First-principles data

* α-cristobalite SiO2(101) with 4.9 Si-H per nm², etch step (*O)3SiH + H2O(g) → (*O)3Si(OH) + H2(g) (H2O replacing H), 1.63 nm² cell: rev-vdW-DF2//r2SCAN+rVV10 (remark: r2SCAN+rVV10 missed its lab check on barriers) E(TS) − E(adsorbed reactants) 1.56 eV, barrier height relative to the separated reactants 1.33 eV, activation energy of the reverse reaction starting from the adsorbed products 2.37 eV, overall energy barrier (largest increase from any state to a subsequent one, including desorption) 1.56 eV
* H-covered Si(110), reaction H* + H* → H2(g) (recombinative desorption) at two bonded surface atoms (Ge-H and Ge-H), surface supercell of 1.25 nm²: HSE06-D3(BJ)//r2SCAN+rVV10 with a CCSD(T) cluster correction (remark: r2SCAN+rVV10 missed its lab check on barriers; a higher saddle may lie on the way; other bonds change too; the surface rearranged as it relaxed) E_act 2.70 eV, reverse reaction barrier relative to the adsorbed product state 1.18 eV
* α-phase Al2O3(0001) surface after hydroxylation, with an areal density of bridging OH of 15.3 nm⁻², reaction O-H* + ZrCl4 → O-ZrCl3* + HCl (first ligand exchange), surface supercell of 1.37 nm²: ωB97M-V//r2SCAN+rVV10 (remark: r2SCAN+rVV10 missed its lab check on barriers) surface reaction barrier from the adsorbed reactant, E_act 1.28 eV, transition state energy with respect to the isolated reactants -1.59 eV
* Si(110) surface with its remaining dangling bonds terminated by H, reaction NH3(g) → NH2* + H* (dissociative adsorption) at two bonded surface atoms (bare Si and bare Si), surface supercell of 1.25 nm²: HSE06-D3(BJ)//r2SCAN+rVV10 with a CCSD(T) cluster correction (remark: r2SCAN+rVV10 missed its lab check on barriers) surface reaction barrier from the adsorbed reactant, E_act 1.22 eV, transition state energy with respect to the isolated reactants -0.30 eV, ΔE‡_rev 2.17 eV
* amorphous HfO2 with 6.7 OH per 100 Å² of surface, reaction O-H* + GeH4 → O-GeH3* + H2, supercell area of 1.19 nm²: ωB97M-V//r2SCAN+rVV10 (remark: r2SCAN+rVV10 missed its lab check on barriers; one patch of a glass that a learned potential made) E_TS − E_IS, with the adsorbed state as initial state (IS) 1.61 eV, TS energy relative to separated reactants 1.15 eV
* H-precovered Si(001)-(2×1), reaction site excepted, with one Sn atom in the subsurface directly under the site, reaction Si2H6(g) → SiH3* + SiH3* (dissociative adsorption) at the two atoms of one dimer (bare Si and bare Si), surface supercell of 2.36 nm²: rev-vdW-DF2//r2SCAN+rVV10 (remark: r2SCAN+rVV10 missed its lab check on barriers) surface reaction barrier from the adsorbed reactant, E_act 0.59 eV, transition state energy with respect to the isolated reactants 0.14 eV, ΔE‡_rev 2.55 eV, overall barrier height, largest energy difference between any state and a later, higher one 0.59 eV
* bare Cu(111), reaction C2H5O* → C2H5* + O* at a full inhibitor layer of ethanol (bound by EtOH → C2H5O* + ½ H2; 4.7 per nm²), 1.48 nm² cell: r2SCAN+rVV10 (remark: this method missed its lab check on layers' densities and losses) ΔE‡ 1.84 eV
* otherwise clean GaAs(001)-c(4×4)α, reaction H* + H* → H2(g) (recombinative desorption) at the two atoms of one dimer (Ga-H and As-H), the dimer is the middle one of its block, 1.28 nm² cell: RPBE//r2SCAN+rVV10 (remark: r2SCAN+rVV10 missed its lab check on barriers; the surface rearranged as it relaxed) E_act 1.20 eV, reverse reaction barrier relative to the adsorbed product state 1.42 eV
* β-Si3N4(0001) with 6.0 OH and 6.0 NH per nm², reaction Hacac → acac* + H* (by O-H scission, opening one of the surface's Si-N bonds; Hacac = acetylacetone (enol)), 1.50 nm² cell: HSE06-D3(BJ)//r2SCAN+rVV10 (remark: r2SCAN+rVV10 missed its lab check on barriers; the slab has a lower form) E_TS − E_IS, with the adsorbed state as initial state (IS) 2.17 eV, TS energy relative to separated reactants 1.39 eV
* bare TiN(100), reaction Ru(chd)(CO)3 → C9H7O3Ru* + H* (by C-H scission, on the surface's metal atoms; Ru(chd)(CO)3 = tricarbonyl(1,3-cyclohexadiene)ruthenium) at a full inhibitor layer of acetic acid (bound by AcOH → C2H3O2* + ½ H2; 5.6 per nm²), 1.78 nm² cell: optB88-vdW//r2SCAN+rVV10 (remark: not checked against measurements; from a constrained structure, not a true saddle; its electronic state is in doubt) E_TS − E_IS, with the adsorbed state as initial state (IS) 3.98 eV
* clean (010) surface of orthorhombic NiSi (Pnma setting with b < a and b < c), etch step CHF3(g) → CHF2 (on 1 Si) + F (on 1 Si) (CHF3 breaking its C-F bond), cell area 1.13 nm²: r2SCAN+rVV10 (remark: not checked against measurements; a structure isn't fully relaxed; the surface is metastable, as it has a lower form) forward activation barrier starting from the adsorbed reactant 0.78 eV, TS energy relative to separated reactants 0.51 eV, activation barrier in the reverse direction 3.01 eV, maximum energy climb along the reaction path, from any state to a later one 0.78 eV
* Ge(111) covered by 1 ML Cl (one per top Ge atom), etch step (*Ge)2GeCl2 → the surface without it + GeCl2(g) (GeCl2 leaving; once the site has reacted with 1 HCl), cell area 1.25 nm²: r2SCAN+rVV10 (remark: this method missed its lab check on barriers; includes the strain of a crowded layer) E_act 1.00 eV, activation energy of the reverse reaction, measured from the adsorbed products 0.22 eV, overall barrier including desorption (largest rise from any state to a later one) 1.30 eV